beta-Si3N4, Pt-for-Si substitution, charge -3, spin 1/2, about C1 symmetry, nucleus: N with 3 Si at 1.72 to 1.77 Å, 3.13 Å from the atom with the most spin / r²SCAN on HSE06 geometries / ¹⁴N quadrupole coupling constant e²qQ/h: -2.21 MHz / N↑ − N↓ in the atom's Voronoi cell: 0.041 electrons
wurtzite GaN, Ge-vacancy pair (Ge_Ga–V_Ga), charge -1, spin 1/2, about Cs symmetry, nucleus: N with 4 Ga at 1.94 to 1.97 Å, 2.97 Å from the atom with the most spin / r²SCAN on HSE06 geometries / ¹⁴N quadrupole coupling constant e²qQ/h: 0.12 MHz / N↑ − N↓ in the atom's Voronoi cell: 0.041 electrons
wurtzite AlN (space group P63mc), vacancy of Al next to interstitial H, charge 0, spin 1, about Cs symmetry, nucleus: N with 3 Al at 1.83 to 1.84 Å, 3.35 Å from the atom with the most spin / r²SCAN on HSE06 geometries / ¹⁴N quadrupole coupling constant e²qQ/h: 1.79 MHz / N↑ − N↓ in the atom's Voronoi cell: 0.283 electrons
sinoite (Si2N2O), P-H pair (P_Si–H_i), charge +1, spin 1/2, about C1 symmetry, nucleus: N with 3 Si at 1.71 to 1.74 Å, 2.54 Å from the atom with the most spin / r²SCAN on HSE06 geometries (remark: this charge is never the stable one) / ¹⁴N quadrupole coupling constant e²qQ/h: -2.15 MHz / N↑ − N↓ in the atom's Voronoi cell: 0.037 electrons
cubic BN (space group F-43m), boron–nitrogen divacancy (V_B–V_N), charge -1, spin 1/2, about Cs symmetry, nucleus: N with 4 B at 1.56 to 1.59 Å, 2.44 Å from the atom with the most spin / r²SCAN on HSE06 geometries / ¹⁴N quadrupole coupling constant e²qQ/h: 0.07 MHz / N↑ − N↓ in the atom's Voronoi cell: 0.036 electrons